Calculated properties

transition-state theory on optB88-vdW//r2SCAN+rVV10 predicts that the reaction AsH3 → AsH2* + H* (with the H going to the surface's O, opening one of the surface's Si-O bonds) on amorphous SiO2 surface bearing 4.1 OH groups per nm² (1.45 nm² slab cell, gas phase at 10 Pa) (remark: r2SCAN+rVV10 missed its lab check on sticking probabilities; one patch of a glass that a learned potential made; the product can fall back, so it assumes a further step that takes 1 s; the slab has a lower form) has a log10 of the net rate per site in s⁻¹ at 150 °C, for this reaction in the absence of competing ones of -20.2, a log10 of the net rate per site in s⁻¹ at 250 °C, for this reaction in the absence of competing ones of -18.2, a log10 of the net rate per site in s⁻¹ at 350 °C, for this reaction in the absence of competing ones of -17.0 and a log10 of the net rate per site in s⁻¹ at 450 °C, for this reaction in the absence of competing ones of -16.1.